Simulation summary

When GeSi3 (C2/m) (-1.5% [100] uniaxial strain) is calculated with Tersoff (force field), the strain energy Es is 2.326 meV per atom and the uniaxial stress σ (positive in tension) is -2.418 GPa. We ran SevenNet-l3i5 (machine-learned potential) on Cs2AgYCl6 (Fm-3m) (ε_biax = -1% in the (001) plane) and found that its strain energy Es is 0.621 meV per atom and its avg. in-plane stress (+ = tension) is -0.324 GPa. When Al3As2Sb (P3m1) (+1% biaxial strain parallel to (0001), zero out-of-plane strain) is calculated with SevenNet-0+D3(BJ) (machine-learned potential), the strain energy Es is 2.173 meV per atom and the avg. in-plane stress (+ = tension) is 1.369 GPa. We ran PBE on CdZnSn2O6 (R3) (under +3.38% shear between [1-100] and [0001]) and found that its strain energy Es is 0.979 meV per atom and its shearing stress (τ) is 0.720 GPa. We ran PET-OMat-S (machine-learned potential) on w-BN (+1.6% biaxial strain parallel to (10-10), zero out-of-plane strain) and found that its strain energy Es is 9.052 meV per atom and its avg. in-plane stress (+ = tension) is 14.69 GPa. We ran PBEsol on ZnSiO3 (Imm2) (+2% biaxial strain parallel to (010), zero out-of-plane strain) (remark: doubtful) and found that its strain energy Es is 11.89 meV per atom. When NbMo2CN2 (P-6m2) (+0.5% biaxial strain in the (11-20) plane) is calculated with PET-OMat-S (machine-learned potential), the strain energy Es is 1.259 meV per atom and the avg. in-plane stress (+ = tension) is 3.720 GPa. We ran PBEsol on rhombohedral BiAlO3 (R3c) ([0001] axis strained by +2.4%, remaining dimensions unchanged) and found that its strain energy Es is 4.098 meV per atom and its uniaxial stress σ (positive in tension) is 5.232 GPa. We ran PBEsol on HgZn3S3Te (Cm) (-1.5% [001] uniaxial strain) and found that its strain energy Es is 0.877 meV per atom and its uniaxial stress σ (positive in tension) is -0.824 GPa. When SnSi2O6 (C2) ([100] axis strained by +1%, remaining dimensions unchanged) is calculated with rigid-ion Morse (force field), the strain energy Es is 0.226 meV per atom and the uniaxial stress σ (positive in tension) is 0.535 GPa. When Ge3Si (P3m1) (+2.4% biaxial strain parallel to (0001), zero out-of-plane strain) is calculated with GFN1-xTB (tight binding), the strain energy Es is 13.90 meV per atom and the avg. in-plane stress (+ = tension) is 3.629 GPa. We ran PBEsol on CuInSn2P4 (I-4) (+2.4% [001] uniaxial strain) and found that its strain energy Es is 2.813 meV per atom and its uniaxial stress σ (positive in tension) is 1.716 GPa. We ran PET-OMAD-S (machine-learned potential) on MoGeSi (I4mm) (+1.5% [110] uniaxial strain) and found that its strain energy Es is 3.434 meV per atom and its uniaxial stress σ (positive in tension) is 5.170 GPa. When TiCrC2 (R-3m) (+1.5% biaxial strain in the (11-20) plane, other dimensions held) is calculated with PBEsol (remark: doubtful), the strain energy Es is 8.957 meV per atom. We ran Stillinger-Weber (force field) on ZnS (P63mc) (under +1.12% shear between [1-100] and [0001]) and found that its strain energy Es is 0.159 meV per atom and its shearing stress (τ) is 0.235 GPa. We ran r2SCAN on high quartz (SiO2) (+2% [0001] uniaxial strain) and found that its strain energy Es is 1.791 meV per atom and its uniaxial stress σ (positive in tension) is 2.210 GPa. We ran PET-OMat-S+D3(BJ) (machine-learned potential) on TaVO5 (Pnma) (-2.4% biaxial strain in the (001) plane) and found that its strain energy Es is 9.425 meV per atom and its avg. in-plane stress (+ = tension) is -3.735 GPa. When trigonal Se (+1.6% biaxial strain parallel to (10-10), zero out-of-plane strain) is calculated with vdW-DF-cx, the strain energy Es is 3.498 meV per atom and the avg. in-plane stress (+ = tension) is 1.487 GPa. When Mg3Ag13 (P4mm) (ε_biax = -3% in the (001) plane) is calculated with EAM (force field), the strain energy Es is 7.552 meV per atom and the avg. in-plane stress (+ = tension) is -2.604 GPa. We ran GFN1-xTB (tight binding) on InGaAs2 (P3m1) (+1.6% biaxial strain in the (0001) plane) and found that its strain energy Es is 4.070 meV per atom and its avg. in-plane stress (+ = tension) is 1.579 GPa. When NbMo3N4 (P-6m2) (ε_biax = -2% in the (10-10) plane) is calculated with PET-OMat-S (machine-learned potential), the strain energy Es is 18.70 meV per atom and the avg. in-plane stress (+ = tension) is -14.91 GPa. We ran PET-OMAD-S (machine-learned potential) on Hf2TiSiO8 (I-4m2) (under +3.6% shear between [110] and [001]) and found that its strain energy Es is 2.625 meV per atom and its shearing stress (τ) is 2.099 GPa. We ran PBEsol on Zn2SeS (P-4m2) (ε_biax = -1% in the (001) plane) and found that its strain energy Es is 1.247 meV per atom and its avg. in-plane stress (+ = tension) is -0.877 GPa. We ran PBE on MnP-type NiSi (ε_biax = -2% in the (001) plane) (remark: doubtful) and found that its strain energy Es is 9.154 meV per atom. When LuBa2Cu3O6 (P4/mmm) (ε_biax = -0.8% in the (001) plane) is calculated with PET-MAD-S 1.6 (machine-learned potential), the strain energy Es is 1.778 meV per atom and the avg. in-plane stress (+ = tension) is -2.471 GPa. We ran AM05 on In5PAs4 (Cm) (ε_biax = -3% in the (001) plane) and found that its strain energy Es is 15.26 meV per atom and its avg. in-plane stress (+ = tension) is -2.998 GPa. When WMoS2Se2 (Pm) (-4.5% biaxial strain parallel to (001), zero out-of-plane strain) is calculated with SevenNet-l3i5+D3(BJ) (machine-learned potential), the strain energy Es is 64.16 meV per atom and the avg. in-plane stress (+ = tension) is -13.92 GPa. When rhombohedral MoS2 (-1% [0001] uniaxial strain) is calculated with PBE+D3(BJ), the strain energy Es is 0.453 meV per atom and the uniaxial stress σ (positive in tension) is -0.603 GPa. When a nanosheet of Sb (in-plane εxx = εyy = +2%) is calculated with PBEsol, the strain energy Es is 8.358 meV per atom and the mean in-plane 2D stress (positive = tensile) is 1.248 N/m. We ran EAM (force field) on FeCoPtNi (Pmmm) (+1% [010] uniaxial strain) and found that its strain energy Es is 0.256 meV per atom and its uniaxial stress σ (positive in tension) is 0.721 GPa. We ran PBE on W3Mo (P2/m) (under +3% shear between [001] and [010]) and found that its strain energy Es is 6.340 meV per atom and its shearing stress (τ) is 4.126 GPa. We ran Tersoff (force field) on 8H-SiC (-0.75% [11-20] uniaxial strain) and found that its strain energy Es is 0.818 meV per atom and its uniaxial stress σ (positive in tension) is -3.378 GPa.